Rubidium-site barium in cubic rubidium cadmium fluoride (sublattice concentration 1/8) was studied in PET-OMat-S+D3(BJ) (machine-learned potential), where its energy of substitution equals -2.25 eV.